Relaxed structures from a DFT study of these cases:
- interstitial N in CaSi (Cmcm)
- interstitial N next to a vacancy of Ca in CaSi (Cmcm)
- off-center N on Si's site in CaSi (Cmcm)

They can include metastable forms and reference structures, such as a clean host or a free molecule. Learned potentials proposed many of the starting structures, and made any amorphous part.

A periodic cell (Ca96NSi96), relaxed in r2SCAN:
193
Lattice="18.1687 0 0 -9.0843 10.7048 -11.6969 -9.0843 10.7048 11.6969" pbc="T T T"
Si -2.255 11.445 -10.721
Si 2.274 11.44 -10.721
Si 6.813 11.44 -10.726
Si -6.81 11.543 -10.683
Si -6.791 9.984 -8.779
Si -2.256 9.974 -8.77
Si 2.27 9.97 -8.772
Si 6.804 9.97 -8.777
Ca -9.085 12.188 -8.78
Ca -4.539 12.2 -8.77
Ca 0.005 12.189 -8.771
Ca 4.543 12.188 -8.772
Ca -4.538 9.222 -6.826
Ca 0.003 9.221 -6.823
Ca 4.542 9.222 -6.825
Ca 9.088 9.221 -6.836
Si -6.814 11.43 -6.823
Si -2.271 11.44 -6.823
Si 2.275 11.438 -6.824
Si 6.814 11.438 -6.828
Ca -11.358 14.576 -6.821
Ca -6.815 14.577 -6.827
Ca -2.278 14.569 -6.832
Ca 2.273 14.57 -6.826
Si -0.003 4.623 -4.876
Si 4.546 4.629 -4.875
Si 9.085 4.622 -4.87
Si 13.626 4.619 -4.875
Ca -2.273 6.836 -4.875
Ca 2.271 6.837 -4.875
Ca 6.815 6.839 -4.877
Ca 11.355 6.835 -4.876
Si -6.812 9.966 -4.876
Si -2.271 9.966 -4.875
Si 2.273 9.968 -4.874
Si 6.815 9.97 -4.877
Ca -9.085 12.186 -4.876
Ca -4.543 12.184 -4.873
Ca 0 12.175 -4.877
Ca 4.543 12.189 -4.874
Si -9.087 15.319 -4.874
Si -4.546 15.318 -4.877
Si -0.013 15.279 -4.895
Si 4.537 15.327 -4.871
Si -0.025 16.726 -2.96
Ca -2.272 3.87 -2.925
Ca 2.276 3.89 -2.925
Ca 6.817 3.877 -2.924
Ca 11.357 3.873 -2.925
Si -4.543 6.088 -2.925
Si -0.003 6.091 -2.926
Si 4.548 6.096 -2.925
Si 9.086 6.092 -2.924
Ca -4.543 9.22 -2.924
Ca 0 9.221 -2.925
Ca 4.544 9.225 -2.925
Ca 9.084 9.223 -2.925
Si -6.816 11.437 -2.926
Si -2.274 11.433 -2.924
Si 2.273 11.439 -2.924
Si 6.814 11.442 -2.926
Ca -11.36 14.578 -2.922
Ca -6.817 14.573 -2.924
Ca -2.287 14.557 -2.929
Ca 2.269 14.574 -2.923
Si -13.636 16.802 -2.921
Si -9.085 16.79 -2.925
Si -4.545 16.787 -2.925
Ca 0.007 1.494 -0.975
Ca 4.568 1.484 -0.975
Ca 9.093 1.488 -0.975
Ca 13.624 1.486 -0.975
Si -0.002 4.622 -0.975
Si 4.549 4.628 -0.975
Si 9.087 4.623 -0.975
Si 13.624 4.62 -0.975
Ca -2.272 6.835 -0.975
Ca 2.272 6.839 -0.975
Ca 6.816 6.841 -0.975
Ca 11.357 6.836 -0.975
Si -6.815 9.969 -0.975
Si -2.273 9.964 -0.975
Si 2.273 9.969 -0.975
Si 6.814 9.972 -0.975
Ca -9.086 12.188 -0.975
Ca -4.546 12.181 -0.975
Ca -0.002 12.178 -0.975
Ca 4.543 12.19 -0.975
Si -9.087 15.32 -0.975
Si -4.548 15.317 -0.975
Si -0.023 15.29 -0.975
Si 4.542 15.329 -0.975
Ca -11.359 17.545 -0.975
Ca -6.816 17.538 -0.975
Ca -2.267 17.523 -0.975
Ca 2.196 17.546 -0.975
N 1.27 19.594 -0.975
Ca 0.04 19.89 0.903
Ca -2.272 3.87 0.975
Ca 2.276 3.89 0.976
Ca 6.817 3.877 0.975
Ca 11.357 3.873 0.975
Si -4.543 6.088 0.976
Si -0.003 6.091 0.976
Si 4.548 6.096 0.975
Si 9.086 6.092 0.974
Ca -4.543 9.22 0.975
Ca 0 9.221 0.975
Ca 4.544 9.225 0.976
Ca 9.084 9.223 0.976
Si -6.816 11.437 0.976
Si -2.274 11.433 0.975
Si 2.273 11.439 0.974
Si 6.814 11.442 0.977
Ca -11.36 14.578 0.973
Ca -6.817 14.573 0.974
Ca -2.287 14.557 0.979
Ca 2.269 14.574 0.973
Si -0.025 16.726 1.011
Si -13.636 16.802 0.972
Si -9.085 16.79 0.975
Si -4.545 16.787 0.975
Ca -13.596 19.942 0.989
Ca -9.078 19.927 0.976
Ca -4.551 19.926 0.974
Si -0.003 4.623 2.927
Si 4.546 4.629 2.926
Si 9.085 4.622 2.921
Si 13.626 4.619 2.926
Ca -2.273 6.836 2.926
Ca 2.271 6.837 2.926
Ca 6.815 6.839 2.927
Ca 11.355 6.835 2.926
Si -6.812 9.966 2.926
Si -2.271 9.966 2.926
Si 2.273 9.968 2.924
Si 6.815 9.97 2.928
Ca -9.085 12.186 2.926
Ca -4.543 12.184 2.924
Ca 0 12.175 2.927
Ca 4.543 12.189 2.925
Si -9.087 15.319 2.925
Si -4.546 15.318 2.927
Si -0.013 15.279 2.946
Si 4.537 15.327 2.922
Ca -11.356 17.54 2.923
Ca -6.815 17.538 2.924
Ca -2.271 17.534 2.922
Ca 2.258 17.531 2.923
Si -4.543 6.089 4.875
Si -0.003 6.089 4.876
Si 4.542 6.09 4.876
Si 9.081 6.077 4.877
Ca -4.538 9.222 4.876
Ca 0.003 9.221 4.873
Ca 4.542 9.222 4.876
Ca 9.088 9.221 4.887
Si -6.814 11.43 4.873
Si -2.271 11.44 4.873
Si 2.275 11.438 4.875
Si 6.814 11.438 4.878
Ca -11.358 14.576 4.872
Ca -6.815 14.577 4.878
Ca -2.278 14.569 4.882
Ca 2.273 14.57 4.877
Si -13.628 16.794 4.872
Si -9.087 16.794 4.871
Si -4.542 16.795 4.871
Si -0.004 16.782 4.87
Ca -2.272 6.835 6.824
Ca 2.269 6.834 6.823
Ca 6.814 6.829 6.826
Ca 11.342 6.826 6.824
Si -6.791 9.984 6.83
Si -2.256 9.974 6.821
Si 2.27 9.97 6.823
Si 6.804 9.97 6.827
Ca -9.085 12.188 6.831
Ca -4.539 12.2 6.821
Ca 0.005 12.189 6.822
Ca 4.543 12.188 6.823
Si -6.81 11.543 8.734
Ca -4.512 9.238 8.759
Ca 0.006 9.222 8.772
Ca 4.534 9.221 8.773
Ca 9.124 9.185 8.845
Si -2.255 11.445 8.772
Si 2.274 11.44 8.772
Si 6.813 11.44 8.776
Si -2.224 9.978 10.722
Si 2.262 9.974 10.722
Si 6.73 9.98 10.722
Si -6.64 10.123 10.722

A periodic cell (Ca95NSi96), relaxed in r2SCAN:
192
Lattice="18.1687 0 0 -9.0843 10.7048 -11.6969 -9.0843 10.7048 11.6969" pbc="T T T"
Si -6.801 11.381 -10.695
Si -2.27 11.436 -10.724
Si 6.826 11.431 -10.738
Si 2.285 11.451 -10.732
Si -6.803 9.933 -8.757
Si -2.267 9.968 -8.774
Si 2.278 9.979 -8.78
Si 6.818 9.984 -8.775
Ca -9.074 12.183 -8.784
Ca -4.549 12.182 -8.78
Ca 0.005 12.187 -8.776
Ca 4.548 12.197 -8.785
Ca -4.533 9.213 -6.814
Ca 0.001 9.22 -6.816
Ca 4.544 9.231 -6.829
Ca 9.082 9.223 -6.823
Si -6.813 11.431 -6.829
Si -2.273 11.433 -6.824
Si 2.277 11.45 -6.83
Si 6.815 11.452 -6.826
Ca -11.359 14.581 -6.831
Ca -6.823 14.574 -6.842
Ca -2.274 14.568 -6.829
Ca 2.27 14.575 -6.827
Si 4.56 4.626 -4.869
Si 9.072 4.625 -4.873
Si 13.589 4.643 -4.871
Si 0.022 4.659 -4.867
Ca 2.292 6.846 -4.869
Ca 6.812 6.843 -4.875
Ca 11.334 6.841 -4.87
Si -6.817 9.978 -4.872
Si -2.275 9.962 -4.873
Si 2.278 9.985 -4.881
Si 6.813 9.979 -4.878
Ca -9.085 12.192 -4.876
Ca -4.544 12.182 -4.876
Ca -0.003 12.181 -4.875
Ca 4.545 12.195 -4.876
Si -9.086 15.321 -4.874
Si -4.548 15.314 -4.88
Si -0.002 15.312 -4.875
Si 4.543 15.323 -4.875
Ca -2.274 6.735 -4.801
Si 0.058 6.206 -2.98
Ca 2.232 3.844 -2.853
Ca 6.817 3.871 -2.922
Ca 11.335 3.889 -2.922
Si -4.614 6.087 -2.921
Si 4.559 6.091 -2.921
Si 9.061 6.091 -2.923
Ca -4.547 9.211 -2.924
Ca -0.004 9.229 -2.927
Ca 4.544 9.23 -2.924
Ca 9.078 9.232 -2.924
Si -6.817 11.444 -2.923
Si -2.279 11.435 -2.924
Si 2.274 11.445 -2.925
Si 6.813 11.447 -2.924
Ca -11.354 14.577 -2.924
Ca -6.815 14.574 -2.925
Ca -2.275 14.567 -2.926
Ca 2.272 14.571 -2.924
Si -13.624 16.789 -2.923
Si -9.082 16.794 -2.926
Si -4.545 16.784 -2.927
Si -0.002 16.78 -2.924
Ca 0.023 1.501 -1.019
Ca 4.531 1.47 -0.976
Ca 9.089 1.486 -0.975
Ca 13.701 1.534 -1.025
N 0.973 3.531 -0.993
Si 4.618 4.631 -0.975
Si 9.082 4.629 -0.972
Si 13.567 4.654 -0.965
Si -0.2 4.76 -1.032
Ca -2.295 6.748 -1.045
Ca 6.809 6.844 -0.971
Ca 11.326 6.85 -0.975
Ca 2.267 6.855 -0.978
Si -6.819 9.98 -0.971
Si -2.279 9.966 -0.975
Si 2.274 9.981 -0.97
Si 6.814 9.981 -0.971
Ca -9.086 12.194 -0.973
Ca -4.545 12.186 -0.975
Ca -0.004 12.183 -0.974
Ca 4.543 12.193 -0.973
Si -9.084 15.326 -0.974
Si -4.546 15.318 -0.974
Si 0 15.313 -0.973
Si 4.545 15.32 -0.973
Ca -11.351 17.539 -0.972
Ca -6.81 17.542 -0.974
Ca -2.273 17.523 -0.968
Ca 2.271 17.53 -0.972
Ca 2.202 3.836 0.881
Ca -2.298 3.899 0.958
Ca 6.816 3.869 0.974
Ca 11.354 3.873 0.965
Si -4.574 6.109 0.975
Si 4.539 6.09 0.973
Si 9.075 6.09 0.98
Si -0.006 6.197 1.008
Ca -4.545 9.23 0.977
Ca -0.01 9.233 0.978
Ca 4.541 9.229 0.98
Ca 9.081 9.231 0.98
Si -6.818 11.448 0.979
Si -2.278 11.442 0.974
Si 2.275 11.448 0.98
Si 6.813 11.451 0.979
Ca -11.353 14.579 0.983
Ca -6.816 14.576 0.98
Ca -2.274 14.571 0.979
Ca 2.274 14.573 0.981
Si -13.623 16.787 0.979
Si -9.083 16.793 0.978
Si -4.546 16.788 0.979
Si 0 16.783 0.978
Ca -13.615 19.914 0.975
Ca -9.075 19.932 0.97
Ca -4.541 19.932 0.971
Ca 0.005 19.922 0.974
Si -0.024 4.64 2.905
Si 4.544 4.613 2.915
Si 9.085 4.614 2.922
Si 13.614 4.636 2.918
Ca 2.267 6.841 2.917
Ca 6.808 6.834 2.927
Ca 11.343 6.844 2.932
Ca -2.273 6.854 2.916
Si -6.819 9.983 2.93
Si -2.274 9.986 2.932
Si 2.277 9.987 2.935
Si 6.813 9.983 2.928
Ca -9.088 12.195 2.938
Ca -4.549 12.191 2.932
Ca 0.003 12.189 2.93
Ca 4.548 12.196 2.937
Si -9.084 15.33 2.935
Si -4.545 15.318 2.93
Si -0.001 15.317 2.928
Si 4.545 15.329 2.938
Ca -11.353 17.541 2.939
Ca -6.809 17.547 2.92
Ca -2.272 17.54 2.922
Ca 2.269 17.533 2.925
Si -4.543 6.091 4.874
Si -0.001 6.078 4.871
Si 4.536 6.078 4.865
Si 9.079 6.079 4.87
Ca -4.54 9.223 4.871
Ca 0.007 9.23 4.871
Ca 4.54 9.225 4.878
Ca 9.083 9.218 4.874
Si -6.825 11.439 4.889
Si -2.272 11.445 4.88
Si 6.815 11.427 4.89
Si 2.287 11.457 4.887
Ca -11.354 14.587 4.922
Ca -6.818 14.578 4.896
Ca -2.272 14.574 4.876
Ca 2.272 14.577 4.889
Si -13.635 16.802 4.883
Si -9.073 16.798 4.877
Si -4.54 16.793 4.874
Si -0.006 16.794 4.872
Ca -2.269 6.837 6.823
Ca 2.272 6.834 6.819
Ca 6.81 6.816 6.815
Ca 11.353 6.823 6.819
Si -6.809 9.934 6.804
Si 6.818 9.909 6.805
Si -2.266 9.968 6.823
Si 2.284 9.983 6.826
Ca -4.547 12.186 6.829
Ca 0.004 12.192 6.826
Ca -9.132 12.225 6.88
Ca 4.609 12.231 6.876
Si -6.801 11.379 8.737
Ca -4.532 9.21 8.769
Ca 0.011 9.229 8.773
Ca 4.541 9.217 8.774
Ca 9.091 9.208 8.772
Si 6.822 11.323 8.775
Si -2.268 11.437 8.773
Si 2.29 11.455 8.774
Si -6.799 9.944 10.72
Si 6.813 9.908 10.742
Si -2.265 9.966 10.72
Si 2.284 9.983 10.72

A periodic cell (Ca96NSi95), relaxed in r2SCAN:
192
Lattice="18.1687 0 0 -9.0843 10.7048 -11.6969 -9.0843 10.7048 11.6969" pbc="T T T"
Si -6.82 11.442 -10.719
Si -2.271 11.432 -10.725
Si 2.278 11.442 -10.719
Si 6.813 11.433 -10.602
Si -6.819 9.967 -8.775
Si -2.271 9.959 -8.775
Si 2.277 9.967 -8.775
Ca -4.543 12.179 -8.773
Ca 0 12.179 -8.773
Si 6.813 9.94 -8.724
Ca -9.085 12.196 -8.739
Ca 4.542 12.196 -8.739
Ca -4.539 9.206 -6.82
Ca -0.004 9.206 -6.82
Ca 4.536 9.212 -6.81
Ca 9.091 9.212 -6.81
Si -6.808 11.434 -6.82
Si -2.271 11.429 -6.823
Si 2.266 11.434 -6.82
Si 6.813 11.426 -6.798
Ca -11.355 14.58 -6.813
Ca -6.812 14.573 -6.819
Ca -2.271 14.569 -6.827
Ca 2.27 14.573 -6.819
Si 4.539 4.611 -4.874
Si 9.088 4.611 -4.874
Ca 2.26 6.817 -4.866
Ca 6.813 6.828 -4.868
Ca 11.366 6.817 -4.866
Si -6.806 9.961 -4.871
Si -2.271 9.957 -4.872
Si 2.264 9.961 -4.871
Si 6.813 9.967 -4.859
Ca -9.079 12.187 -4.869
Ca -4.538 12.182 -4.875
Ca -0.004 12.182 -4.875
Ca 4.537 12.187 -4.869
Si -9.081 15.326 -4.87
Si -4.541 15.322 -4.872
Si -0.001 15.322 -4.872
Si 4.539 15.326 -4.87
Si -0.017 4.556 -4.841
Si 13.644 4.556 -4.841
Ca -2.271 6.785 -4.844
Ca 2.264 3.86 -2.919
Ca 6.813 3.866 -2.924
Ca 11.362 3.86 -2.919
Si -4.535 6.063 -2.924
Si -0.007 6.063 -2.924
Si 4.539 6.081 -2.923
Si 9.087 6.081 -2.923
Ca -4.536 9.211 -2.924
Ca -0.006 9.211 -2.924
Ca 4.536 9.217 -2.925
Ca 9.09 9.217 -2.925
Si -6.806 11.439 -2.926
Si -2.271 11.435 -2.925
Si 2.264 11.439 -2.926
Si 6.813 11.439 -2.932
Ca -11.355 14.581 -2.926
Ca -6.807 14.582 -2.923
Ca -2.271 14.583 -2.927
Ca 2.265 14.582 -2.923
Si -13.631 16.8 -2.923
Si -9.08 16.8 -2.923
Si -4.538 16.807 -2.927
Si -0.005 16.807 -2.927
Ca -2.271 3.608 -2.748
Ca 4.53 1.479 -0.977
Ca 9.097 1.479 -0.977
Ca -0.078 1.565 -0.957
Ca 13.705 1.565 -0.957
Si 4.541 4.612 -0.975
Si 9.085 4.612 -0.975
Ca -2.271 6.818 -0.976
Ca 2.269 6.833 -0.974
Ca 6.813 6.83 -0.977
Ca 11.358 6.833 -0.974
Si -6.807 9.969 -0.978
Si -2.271 9.969 -0.973
Si 2.265 9.969 -0.978
Si 6.813 9.971 -0.996
Ca -9.078 12.193 -0.987
Ca -4.538 12.193 -0.975
Ca -0.004 12.193 -0.975
Ca 4.536 12.193 -0.987
Si -9.08 15.328 -0.976
Si -4.533 15.345 -0.976
Si -0.009 15.345 -0.976
Si 4.538 15.328 -0.976
Ca -11.355 17.544 -0.974
Ca -6.806 17.557 -0.977
Ca -2.271 17.596 -1.01
Ca 2.263 17.557 -0.977
Si 0.009 4.65 -0.95
Si 13.617 4.65 -0.95
Si 6.813 11.444 0.93
Ca -4.51 19.992 0.943
Ca -0.032 19.992 0.943
Ca -2.271 3.869 0.987
Ca 2.268 3.871 0.983
Ca 6.813 3.863 0.972
Ca 11.358 3.871 0.983
Si -4.543 6.108 0.995
Si 0.001 6.108 0.995
Si 4.541 6.082 0.974
Si 9.086 6.082 0.974
Ca -4.54 9.229 0.979
Ca -0.002 9.229 0.979
Ca 4.541 9.221 0.956
Ca 9.086 9.221 0.956
Si -6.812 11.444 0.97
Si -2.271 11.448 0.975
Si 2.27 11.444 0.97
Ca -11.355 14.577 0.965
Ca -6.808 14.584 0.97
Ca -2.271 14.59 0.968
Ca 2.265 14.584 0.97
Si -13.629 16.795 0.978
Si -9.082 16.795 0.978
Si -4.533 16.83 0.96
Si -0.009 16.83 0.96
Ca -13.632 19.927 0.97
Ca -9.079 19.927 0.97
Si 0.002 4.627 2.935
Si 4.54 4.601 2.916
Si 9.086 4.601 2.916
Si 13.624 4.627 2.935
Ca -2.271 6.845 2.935
Ca 2.276 6.838 2.927
Ca 6.813 6.828 2.926
Ca 11.35 6.838 2.927
Si -6.816 9.974 2.921
Si -2.271 9.98 2.929
Si 2.274 9.974 2.921
Si 6.813 9.993 2.86
Ca -9.092 12.182 2.909
Ca -4.545 12.196 2.923
Ca 0.003 12.196 2.923
Ca 4.55 12.182 2.909
Si -9.084 15.314 2.921
Si -4.538 15.342 2.914
Si -0.004 15.342 2.914
Si 4.542 15.314 2.921
Ca -11.355 17.527 2.935
Ca -6.812 17.541 2.928
Ca -2.271 17.547 2.931
Ca 2.27 17.541 2.928
Si 6.813 11.392 4.827
Si -4.545 6.095 4.881
Si 0.003 6.095 4.881
Si 4.539 6.064 4.86
Si 9.087 6.064 4.86
Ca -4.547 9.231 4.877
Ca 0.005 9.231 4.877
Ca 4.568 9.201 4.854
Ca 9.059 9.201 4.854
Si -6.833 11.441 4.872
Si -2.271 11.448 4.878
Si 2.291 11.441 4.872
Ca -11.355 14.546 4.867
Ca -6.82 14.564 4.877
Ca -2.271 14.579 4.87
Ca 2.278 14.564 4.877
Si -13.614 16.75 4.898
Si -9.097 16.75 4.898
Si -4.547 16.79 4.88
Si 0.005 16.79 4.88
Si 6.813 9.878 6.711
Ca -2.271 6.842 6.829
Ca 2.278 6.838 6.82
Ca 6.813 6.839 6.785
Ca 11.349 6.838 6.82
Si -6.823 9.97 6.821
Si -2.271 9.974 6.825
Si 2.28 9.97 6.821
Ca -9.174 12.126 6.827
Ca 4.631 12.126 6.827
Ca -4.558 12.188 6.824
Ca 0.016 12.188 6.824
Ca 4.594 9.231 8.745
Ca 9.032 9.231 8.745
Ca -4.559 9.23 8.772
Ca 0.016 9.23 8.772
Si -6.877 11.449 8.77
Si -2.271 11.443 8.772
Si 2.335 11.449 8.77
N 6.813 12.079 9.777
Si 6.813 10.438 10.563
Si -6.83 9.978 10.719
Si -2.271 9.969 10.718
Si 2.288 9.978 10.719

A periodic cell (Ca96NSi95), relaxed in r2SCAN:
192
Lattice="18.1687 0 0 -9.0843 10.7048 -11.6969 -9.0843 10.7048 11.6969" pbc="T T T"
Si 6.813 11.343 -10.674
Si -6.866 11.438 -10.748
Si -2.271 11.44 -10.744
Si 2.323 11.438 -10.748
Si -6.823 9.98 -8.786
Si -2.271 9.975 -8.793
Si 2.281 9.98 -8.786
Ca -9.101 12.188 -8.782
Ca -4.558 12.181 -8.799
Ca 0.016 12.181 -8.799
Ca 4.558 12.188 -8.782
Si 6.813 9.993 -8.71
Ca -4.546 9.236 -6.839
Ca 0.004 9.236 -6.839
Ca 4.544 9.22 -6.812
Ca 9.082 9.22 -6.812
Si -6.823 11.443 -6.831
Si -2.271 11.445 -6.841
Si 2.281 11.443 -6.831
Si 6.813 11.459 -6.783
Ca -11.355 14.585 -6.814
Ca -6.826 14.565 -6.83
Ca -2.271 14.554 -6.845
Ca 2.284 14.565 -6.83
Si 4.529 4.608 -4.867
Si 9.097 4.608 -4.867
Si 0 4.683 -4.885
Si 13.626 4.683 -4.885
Ca 2.281 6.845 -4.877
Ca 6.813 6.825 -4.872
Ca 11.346 6.845 -4.877
Ca -2.271 6.876 -4.89
Si -6.816 9.975 -4.877
Si -2.271 9.983 -4.883
Si 2.274 9.975 -4.877
Si 6.813 9.973 -4.863
Ca -9.085 12.195 -4.868
Ca -4.545 12.183 -4.882
Ca 0.003 12.183 -4.882
Ca 4.543 12.195 -4.868
Si -9.083 15.329 -4.87
Si -4.551 15.292 -4.878
Si 0.009 15.292 -4.878
Si 4.54 15.329 -4.87
Ca 2.227 3.872 -2.924
Ca 6.813 3.862 -2.924
Ca 11.4 3.872 -2.924
Ca -2.271 4.059 -2.924
Si -4.565 6.15 -2.924
Si 0.023 6.15 -2.924
Si 4.541 6.081 -2.924
Si 9.086 6.081 -2.924
Ca -4.544 9.241 -2.924
Ca 0.002 9.241 -2.924
Ca 4.543 9.221 -2.924
Ca 9.084 9.221 -2.924
Si -6.816 11.442 -2.924
Si -2.271 11.444 -2.924
Si 2.274 11.442 -2.924
Si 6.813 11.433 -2.924
Ca -11.355 14.585 -2.924
Ca -6.819 14.569 -2.924
Ca -2.271 14.561 -2.924
Ca 2.277 14.569 -2.924
Si -13.634 16.801 -2.924
Si -9.077 16.801 -2.924
Si -4.54 16.754 -2.924
Si -0.002 16.754 -2.924
Ca -0.498 1.504 -1.252
Ca 14.125 1.504 -1.252
Ca 4.498 1.475 -0.991
Ca 9.128 1.475 -0.991
Si 4.529 4.608 -0.981
Si 9.097 4.608 -0.981
Si 0 4.683 -0.963
Si 13.626 4.683 -0.963
Ca 2.281 6.845 -0.971
Ca 6.813 6.825 -0.977
Ca 11.346 6.845 -0.971
Ca -2.271 6.876 -0.958
Si -6.816 9.975 -0.971
Si -2.271 9.983 -0.966
Si 2.274 9.975 -0.971
Si 6.813 9.973 -0.985
Ca -9.085 12.195 -0.98
Ca -4.545 12.183 -0.966
Ca 0.003 12.183 -0.966
Ca 4.543 12.195 -0.98
Si -9.083 15.329 -0.978
Si -4.551 15.292 -0.97
Si 0.009 15.292 -0.97
Si 4.54 15.329 -0.978
Ca -11.355 17.549 -0.982
Ca -6.795 17.536 -0.976
Ca 2.253 17.536 -0.976
Ca -2.271 17.475 -0.923
Si -2.271 20.402 -0.749
Ca 2.228 3.848 0.946
Ca 11.399 3.848 0.946
Si 6.813 11.459 0.935
Ca -2.271 3.901 0.982
Ca 6.813 3.86 0.962
Si -4.544 6.123 0.993
Si 0.001 6.123 0.993
Si 4.539 6.074 0.973
Si 9.088 6.074 0.973
Ca -4.546 9.236 0.99
Ca 0.004 9.236 0.99
Ca 4.544 9.22 0.964
Ca 9.082 9.22 0.964
Si -6.823 11.443 0.983
Si -2.271 11.445 0.992
Si 2.281 11.443 0.983
Ca -11.355 14.585 0.966
Ca -6.826 14.565 0.982
Ca -2.271 14.554 0.996
Ca 2.284 14.565 0.982
Si -4.553 16.737 0.998
Si 0.011 16.737 0.998
Si -13.63 16.799 0.969
Si -9.081 16.799 0.969
Ca -13.645 19.938 0.951
Ca -9.065 19.938 0.951
Ca -4.538 19.903 0.991
Ca -0.004 19.903 0.991
Si -0.006 4.634 2.926
Si 4.527 4.582 2.899
Si 9.099 4.582 2.899
Si 13.632 4.634 2.926
Ca 2.279 6.829 2.923
Ca 6.813 6.83 2.95
Ca 11.347 6.829 2.923
Ca -2.271 6.855 2.942
Si -6.823 9.98 2.938
Si -2.271 9.975 2.945
Si 2.281 9.98 2.938
Si 6.813 9.993 2.861
Ca -9.101 12.188 2.933
Ca 4.558 12.188 2.933
Si -9.09 15.339 2.922
Si -4.557 15.287 2.95
Si 0.015 15.287 2.95
Si 4.548 15.339 2.922
Ca -6.805 17.534 2.925
Ca -2.271 17.535 2.899
Ca 2.263 17.534 2.925
Ca -11.355 17.56 2.907
Ca -4.558 12.181 2.95
Ca 0.016 12.181 2.95
Si 6.813 11.343 4.826
Si 4.531 6.033 4.851
Si 9.095 6.033 4.851
Si -4.546 6.094 4.88
Si 0.003 6.094 4.88
Ca -4.561 9.233 4.897
Ca 0.019 9.233 4.897
Ca 4.546 9.198 4.857
Ca 9.08 9.198 4.857
Si -6.866 11.438 4.9
Si -2.271 11.44 4.896
Si 2.323 11.438 4.9
Ca -11.355 14.606 4.867
Ca -6.857 14.553 4.903
Ca -2.271 14.565 4.887
Ca 2.314 14.553 4.903
Si -13.628 16.828 4.855
Si -9.083 16.828 4.855
Si -4.545 16.779 4.875
Si 0.003 16.779 4.875
Si 6.813 9.697 6.597
Ca -2.271 6.844 6.831
Ca 2.29 6.831 6.825
Ca 6.813 6.77 6.772
Ca 11.337 6.831 6.825
Si -6.857 9.972 6.835
Si -2.271 9.969 6.836
Si 2.315 9.972 6.835
Ca -4.586 12.18 6.839
Ca 0.044 12.18 6.839
Ca -9.583 12.208 7.101
Ca 5.041 12.208 7.101
Ca -4.585 9.233 8.773
Ca 0.043 9.233 8.773
Ca 4.687 9.166 8.773
Ca 8.939 9.166 8.773
Si -6.99 11.443 8.773
Si -2.271 11.445 8.773
Si 2.448 11.443 8.773
N 6.813 12.547 8.773
Si -6.857 9.972 10.71
Si -2.271 9.969 10.71
Si 2.315 9.972 10.71
